DFT results

Compound & Space group & Functional & ΔE_O* (MLFF energy and relaxation, not DFT-relaxed) [eV] \\
\hline
HgMgPb(110) slab & #99 & learned potential, on a structure that it relaxed and DFT didn't & -1.15 \\